Computed values

monoclinic Ga$_{2}$TiO$_{5}$ in C2/c, No. 15, holes by r²SCAN + spin-orbit coupling → thermoelectric power (TEP) at 900 K with doping of 1e+18 per cubic centimetre 842 uV/K, thermoelectric power (TEP) at 900 K with doping of 1e+19 per cubic centimetre 644 uV/K, thermoelectric power (TEP) at 900 K with doping of 1e+20 per cubic centimetre 446 uV/K, thermoelectric power (TEP) at 900 K with doping of 1e+21 per cubic centimetre 250 uV/K
orthorhombic KSr$_{4}$(BO$_{3}$)$_{3}$ in Ama2, No. 40, CB electrons by HSE06 + spin-orbit coupling → thermoelectric power (TEP) at 900 K with doping of 1e+18 per cubic centimetre -548 uV/K, thermoelectric power (TEP) at 900 K with doping of 1e+19 per cubic centimetre -351 uV/K, thermoelectric power (TEP) at 900 K with doping of 1e+20 per cubic centimetre -167 uV/K
orthorhombic Cs$_{2}$Pd$_{3}$S$_{4}$ in Fmmm, No. 69, CB electrons by HSE06 + spin-orbit coupling → thermoelectric power (TEP) at 900 K with doping of 1e+18 per cubic centimetre -771 uV/K, thermoelectric power (TEP) at 900 K with doping of 1e+19 per cubic centimetre -572 uV/K, thermoelectric power (TEP) at 900 K with doping of 1e+20 per cubic centimetre -374 uV/K, thermoelectric power (TEP) at 900 K with doping of 1e+21 per cubic centimetre -177 uV/K
TaSbF10 in P-1, holes by r²SCAN + spin-orbit coupling (remark: The holes are so heavy that they may hop rather than move in bands, which the calculation assumes) → thermoelectric power (TEP) at 900 K with doping of 1e+18 per cubic centimetre 917 uV/K, thermoelectric power (TEP) at 900 K with doping of 1e+19 per cubic centimetre 718 uV/K, thermoelectric power (TEP) at 900 K with doping of 1e+20 per cubic centimetre 520 uV/K, thermoelectric power (TEP) at 900 K with doping of 1e+21 per cubic centimetre 323 uV/K
MgF2 in Pbcn, electrons by HSE06 + spin-orbit coupling → thermoelectric power (TEP) at 900 K with doping of 1e+18 per cubic centimetre -554 uV/K, thermoelectric power (TEP) at 900 K with doping of 1e+19 per cubic centimetre -357 uV/K, thermoelectric power (TEP) at 900 K with doping of 1e+20 per cubic centimetre -172 uV/K
monoclinic YScW$_{2}$N$_{6}$ in C2/c, No. 15, CB electrons by r²SCAN + spin-orbit coupling → thermoelectric power (TEP) at 900 K with doping of 1e+18 per cubic centimetre -722 uV/K, thermoelectric power (TEP) at 900 K with doping of 1e+19 per cubic centimetre -523 uV/K, thermoelectric power (TEP) at 900 K with doping of 1e+20 per cubic centimetre -327 uV/K, thermoelectric power (TEP) at 900 K with doping of 1e+21 per cubic centimetre -142 uV/K
monoclinic MgInF$_{3}$ in C2/m, No. 12, holes by r²SCAN + spin-orbit coupling → thermoelectric power (TEP) at 900 K with doping of 1e+18 per cubic centimetre 777 uV/K, thermoelectric power (TEP) at 900 K with doping of 1e+19 per cubic centimetre 578 uV/K, thermoelectric power (TEP) at 900 K with doping of 1e+20 per cubic centimetre 380 uV/K, thermoelectric power (TEP) at 900 K with doping of 1e+21 per cubic centimetre 184 uV/K
hexagonal Sc$_{2}$O$_{2}$Se in P6$_{3}$/mmc, No. 194, CB electrons by r²SCAN + spin-orbit coupling → thermoelectric power (TEP) at 900 K with doping of 1e+18 per cubic centimetre -667 uV/K, thermoelectric power (TEP) at 900 K with doping of 1e+19 per cubic centimetre -470 uV/K, thermoelectric power (TEP) at 900 K with doping of 1e+20 per cubic centimetre -276 uV/K, thermoelectric power (TEP) at 900 K with doping of 1e+21 per cubic centimetre -107 uV/K
orthorhombic LaYO$_{3}$ in Imma, No. 74, holes by r²SCAN + spin-orbit coupling → thermoelectric power (TEP) at 900 K with doping of 1e+18 per cubic centimetre 818 uV/K, thermoelectric power (TEP) at 900 K with doping of 1e+19 per cubic centimetre 620 uV/K, thermoelectric power (TEP) at 900 K with doping of 1e+20 per cubic centimetre 423 uV/K, thermoelectric power (TEP) at 900 K with doping of 1e+21 per cubic centimetre 238 uV/K
tetragonal AgAuF$_{4}$ in I4/mcm, No. 140, holes by HSE06 + spin-orbit coupling (remark: The holes are so heavy that they may hop rather than move in bands, which the calculation assumes) → thermoelectric power (TEP) at 900 K with doping of 1e+18 per cubic centimetre 864 uV/K, thermoelectric power (TEP) at 900 K with doping of 1e+19 per cubic centimetre 666 uV/K, thermoelectric power (TEP) at 900 K with doping of 1e+20 per cubic centimetre 467 uV/K, thermoelectric power (TEP) at 900 K with doping of 1e+21 per cubic centimetre 269 uV/K
hexagonal TbCuPb in P6$_{3}$mc, No. 186, holes by r²SCAN + spin-orbit coupling (remark: The undoped crystal's own electrons and holes change the coefficient by 10 μV/K or more up to 10²⁰ per cm³ at 300 K, up to 10²⁰ at 600 K and up to 10²¹ at 900 K, and the second set's often at heavier doping and lower temperature too. Those values, of which some even have their sign reversed, hang on the overlap, and on giving electrons and holes the same relaxation time. r2SCAN can close a real gap. In the DFT code and without spin-orbit coupling, HSE06 gives these bands no gap) → thermoelectric power (TEP) at 900 K with doping of 1e+18 per cubic centimetre -34 uV/K, thermoelectric power (TEP) at 900 K with doping of 1e+19 per cubic centimetre -34 uV/K, thermoelectric power (TEP) at 900 K with doping of 1e+20 per cubic centimetre -32 uV/K, thermoelectric power (TEP) at 900 K with doping of 1e+21 per cubic centimetre 15 uV/K
SrBPO5 in P3121, electrons by r²SCAN + spin-orbit coupling → thermoelectric power (TEP) at 900 K with doping of 1e+18 per cubic centimetre -546 uV/K, thermoelectric power (TEP) at 900 K with doping of 1e+19 per cubic centimetre -349 uV/K, thermoelectric power (TEP) at 900 K with doping of 1e+20 per cubic centimetre -165 uV/K
orthorhombic RbCaBr$_{3}$ in Pnma, No. 62, holes by r²SCAN + spin-orbit coupling → thermoelectric power (TEP) at 900 K with doping of 1e+18 per cubic centimetre 812 uV/K, thermoelectric power (TEP) at 900 K with doping of 1e+19 per cubic centimetre 614 uV/K, thermoelectric power (TEP) at 900 K with doping of 1e+20 per cubic centimetre 416 uV/K, thermoelectric power (TEP) at 900 K with doping of 1e+21 per cubic centimetre 223 uV/K
trigonal BaAgScF$_{6}$ in P$\bar{3}$1c, No. 163, holes by r²SCAN + spin-orbit coupling (remark: The holes are so heavy that they may hop rather than move in bands, which the calculation assumes) → thermoelectric power (TEP) at 900 K with doping of 1e+18 per cubic centimetre 875 uV/K, thermoelectric power (TEP) at 900 K with doping of 1e+19 per cubic centimetre 676 uV/K, thermoelectric power (TEP) at 900 K with doping of 1e+20 per cubic centimetre 478 uV/K, thermoelectric power (TEP) at 900 K with doping of 1e+21 per cubic centimetre 277 uV/K
triclinic NaLi$_{2}$BP$_{2}$O$_{8}$ in P$\bar{1}$, No. 2, CB electrons by HSE06 + spin-orbit coupling → thermoelectric power (TEP) at 900 K with doping of 1e+18 per cubic centimetre -565 uV/K, thermoelectric power (TEP) at 900 K with doping of 1e+19 per cubic centimetre -368 uV/K, thermoelectric power (TEP) at 900 K with doping of 1e+20 per cubic centimetre -181 uV/K
monoclinic Mg$_{3}$(AsO$_{4}$)$_{2}$ in P2$_{1}$/c, No. 14, holes by HSE06 + spin-orbit coupling (remark: The holes are so heavy that they may hop rather than move in bands, which the calculation assumes) → thermoelectric power (TEP) at 900 K with doping of 1e+18 per cubic centimetre 888 uV/K, thermoelectric power (TEP) at 900 K with doping of 1e+19 per cubic centimetre 689 uV/K, thermoelectric power (TEP) at 900 K with doping of 1e+20 per cubic centimetre 491 uV/K, thermoelectric power (TEP) at 900 K with doping of 1e+21 per cubic centimetre 291 uV/K
tetragonal Ba$_{3}$Hf$_{2}$O$_{7}$ in I4/mmm, No. 139, holes by r²SCAN + spin-orbit coupling → thermoelectric power (TEP) at 900 K with doping of 1e+18 per cubic centimetre 861 uV/K, thermoelectric power (TEP) at 900 K with doping of 1e+19 per cubic centimetre 663 uV/K, thermoelectric power (TEP) at 900 K with doping of 1e+20 per cubic centimetre 464 uV/K, thermoelectric power (TEP) at 900 K with doping of 1e+21 per cubic centimetre 268 uV/K
monoclinic Cs$_{2}$U$_{2}$O$_{7}$ in C2/m, No. 12, holes by r²SCAN + spin-orbit coupling (remark: The undoped crystal's own electrons and holes change the coefficient by 10 μV/K or more up to 10¹⁸ per cm³ at 900 K, and the second set's often at heavier doping and lower temperature too. Those values hang on the gap, and on giving electrons and holes the same relaxation time. r2SCAN usually makes a gap too narrow. HSE06 gives these bands a gap of 2.96 eV) → thermoelectric power (TEP) at 900 K with doping of 1e+18 per cubic centimetre 718 uV/K, thermoelectric power (TEP) at 900 K with doping of 1e+19 per cubic centimetre 532 uV/K, thermoelectric power (TEP) at 900 K with doping of 1e+20 per cubic centimetre 335 uV/K, thermoelectric power (TEP) at 900 K with doping of 1e+21 per cubic centimetre 141 uV/K
cubic Ru$_{2}$ZrSi in Fm$\bar{3}$m, No. 225, holes by HSE06 + spin-orbit coupling → thermoelectric power (TEP) at 900 K with doping of 1e+18 per cubic centimetre 423 uV/K, thermoelectric power (TEP) at 900 K with doping of 1e+19 per cubic centimetre 322 uV/K, thermoelectric power (TEP) at 900 K with doping of 1e+20 per cubic centimetre 154 uV/K
orthorhombic CaRh$_{2}$B$_{2}$ in Fddd, No. 70, holes by HSE06 + spin-orbit coupling → thermoelectric power (TEP) at 900 K with doping of 1e+18 per cubic centimetre 13 uV/K, thermoelectric power (TEP) at 900 K with doping of 1e+19 per cubic centimetre 13 uV/K, thermoelectric power (TEP) at 900 K with doping of 1e+20 per cubic centimetre 15 uV/K, thermoelectric power (TEP) at 900 K with doping of 1e+21 per cubic centimetre 33 uV/K
monoclinic Na$_{2}$S$_{4}$O$_{6}$·2H$_{2}$O in C2, No. 5, holes by r²SCAN + spin-orbit coupling → thermoelectric power (TEP) at 900 K with doping of 1e+18 per cubic centimetre 774 uV/K, thermoelectric power (TEP) at 900 K with doping of 1e+19 per cubic centimetre 575 uV/K, thermoelectric power (TEP) at 900 K with doping of 1e+20 per cubic centimetre 376 uV/K, thermoelectric power (TEP) at 900 K with doping of 1e+21 per cubic centimetre 176 uV/K
HfSiSe in P4/nmm, holes by r²SCAN + spin-orbit coupling (remark: The undoped crystal's own electrons and holes change the coefficient by 10 μV/K or more up to 10²¹ per cm³ at 300 K, up to 10²¹ at 600 K and up to 10²¹ at 900 K, and the second set's often at heavier doping and lower temperature too. Those values, of which some even have their sign reversed, hang on the overlap, and on giving electrons and holes the same relaxation time. r2SCAN can close a real gap. HSE06 gives these bands no gap) → thermoelectric power (TEP) at 900 K with doping of 1e+18 per cubic centimetre -2 uV/K, thermoelectric power (TEP) at 900 K with doping of 1e+19 per cubic centimetre -2 uV/K, thermoelectric power (TEP) at 900 K with doping of 1e+20 per cubic centimetre -1 uV/K, thermoelectric power (TEP) at 900 K with doping of 1e+21 per cubic centimetre 13 uV/K
monoclinic HfTi$_{2}$Ni$_{2}$Pd$_{2}$As$_{4}$ in Pm, No. 6, holes by r²SCAN + spin-orbit coupling (remark: The undoped crystal's own electrons and holes change the coefficient by 10 μV/K or more up to 10²⁰ per cm³ at 300 K, up to 10²¹ at 600 K and up to 10²¹ at 900 K, and the second set's often at heavier doping and lower temperature too. Those values, of which some even have their sign reversed, hang on the overlap, and on giving electrons and holes the same relaxation time. r2SCAN can close a real gap. HSE06 gives these bands no gap) → thermoelectric power (TEP) at 900 K with doping of 1e+18 per cubic centimetre 7 uV/K, thermoelectric power (TEP) at 900 K with doping of 1e+19 per cubic centimetre 7 uV/K, thermoelectric power (TEP) at 900 K with doping of 1e+20 per cubic centimetre 11 uV/K, thermoelectric power (TEP) at 900 K with doping of 1e+21 per cubic centimetre 36 uV/K
barite-type KClO$_{4}$, holes by r²SCAN + spin-orbit coupling (remark: The holes are so heavy that they may hop rather than move in bands, which the calculation assumes) → thermoelectric power (TEP) at 900 K with doping of 1e+18 per cubic centimetre 922 uV/K, thermoelectric power (TEP) at 900 K with doping of 1e+19 per cubic centimetre 724 uV/K, thermoelectric power (TEP) at 900 K with doping of 1e+20 per cubic centimetre 525 uV/K, thermoelectric power (TEP) at 900 K with doping of 1e+21 per cubic centimetre 327 uV/K